DFT results

Compound; Symmetry; System; Theory; Remark; Result
ZrC; Fm-3m; In on C's site, rich limits set by the pure elements or spontaneous vacancies, ignoring other compounds; RPBE on r2SCAN geometries; not checked against measurements; "heat of solution of bulk indium at the Zr-rich limit 4.75 eV; heat of solution of bulk indium at the C-rich limit 5.62 eV"
RuSi; Pm-3m; I trapped at a vacancy of Ru, I next to 8 Si and 6 Ru, including the vacancy's formation, I taken from I2 gas, removed Ru referred to the pure element; r2SCAN+rVV10 on rescaled r2SCAN geometries; not checked against measurements; "solution energy E_sol excluding zero-point energy 9.40 eV; E_sol incl. r2SCAN ZPE 9.42 eV"
Zn_i in amorphous Ni50Zr50; -; initial guess: largest voids, structure relaxed, mean across sites; DFT (r2SCAN); "not checked against measurements; a learned potential made the glass"; "incorporation energy with respect to bulk Zn -0.01 eV; E_sol at the saddle point of the easiest hop, referenced to bulk Zn 0.75 eV"
tungsten hemicarbide (W2C); P-31m; Zn atom occupying a C lattice site (Zn_C), most favorable crystallographically distinct site, rich conditions limited only by the pure elements or spontaneous vacancies, no other intermetallics or compounds included; RPBE on r2SCAN geometries; not checked against measurements; "heat of solution of bulk zinc at the W-rich limit 4.33 eV; heat of solution of bulk zinc at the C-rich limit 4.43 eV"